Formula & Space group & System & Functional & Remark & Result \\
\hline
wurtzite beryllium oxide & #186 & Ge$_{Be}$ defect, uncharged defects at 1E20/cm3, mean over crystal directions & r²SCAN + T-matrix and Boltzmann transport & this method missed its lab check & lattice thermal conductivity at 200 K 133 W/(m K); lattice thermal conductivity at 400 K 105 W/(m K); lattice thermal conductivity at 600 K 80.0 W/(m K) \\
gas-phase dissociative electron attachment e⁻ + MoCl4(OiPr) → MoCl4⁻ + OiPr & - & - & r²SCAN-D4//ωB97X-D3(BJ) & not checked against measurements & thermochemical threshold energy at 0 K -0.04 eV \\